uncovered Au(100) surface, 1.34 nm² surface cell | r2SCAN+rVV10 | work function 5.12 eV
silicon dangling bond with two O back-bonds and one Si back-bond near the SiO2/Si(110) interface, 1.4 Å into the amorphous SiO2 from interface 1, total charge 0, reaction: Si-H + H2O → Si-OH + H2 | r2SCAN+rVV10 (remark: one path at one site in one model; the products have a lower arrangement; not checked against measurements) | energy of the final state relative to the neutral passivated site alone and H2O in the gas -0.71 eV
Langmuir–Hinshelwood step NH3* + Cl* → NH2* + HCl* on the (110) surface of Mo precovered with 5.3 Cl per nm², surface cell area 1.12 nm² | optB88-vdW//rev-vdW-DF2 (remark: the same calculation in rev-vdW-DF2 missed its lab check on clean surfaces' barriers; an adsorbed state may be short-lived) | reverse activation barrier from the separately adsorbed products 0.23 eV
4H-SiC(0001), with one OH on each top Si atom, F atom (bonded to Hf) of intact adsorbed HfF4, coverage 1.02 per nm² | r2SCAN on r2SCAN+rVV10 geometries (remark: an idealized termination) | Bader charge of F (ground state) -0.66 e | Bader charge of F (with the core hole, counting its charge) 0.06 e | adsorbate's gain of Bader electrons with the core hole (which overstates the charge transfer) 0.15
Mn–Sn pair (neutral atoms, isolated), lowest-energy state found, with respect to the isolated atoms | scalar-relativistic ωB97M-V (remark: not checked against measurements) | interaction energy (0.3 Å apart) 7992.2 eV | interaction energy (0.35 Å apart) 5387.9 eV | interaction energy (0.4 Å apart) 3768.8 eV | interaction energy (0.45 Å apart) 2725.8 eV | interaction energy (0.5 Å apart) 2001.1 eV | interaction energy (0.6 Å apart) 1072.5 eV
the aqueous cleavage of the Si-N bond of Si(NH2)3-NH2 (a cluster model of silicon nitride) by acetic acid, 3 further explicit waters, etchant at 1 mol/L, associative path | PBE0-D3(BJ)/SMD//B3LYP-D4 (remark: this method missed its lab check; ωB97M-V's Si-N barriers are far below those from measured etch rates) | Gibbs energy barrier at 25 °C (largest rise from the reactants or any minimum reached first) 23.6 kJ/mol | log10 of the Eyring rate per bond in s⁻¹ (25 °C, 1 mol/L of etchant) 8.7
electron-induced cleavage of a free TaF4(NCO) molecule into neutral TaF4, the NCO⁺ fragment ion and 2 outgoing electrons | r2SCAN-D4//ωB97X-D3(BJ) (remark: not checked against measurements) | thermochemical threshold energy at 0 K 16.35 eV
splitting of chemisorbed SiCl3F into adsorbed SiCl3 and a fluorine adatom on Si-terminated TaSi2(10-12) | RPBE//rev-vdW-DF2 (remark: the saddle is mainly another motion than the bond's breaking; the reactant is unbound in this method, so this means little) | activation barrier from the adsorbed reactant 0.88 eV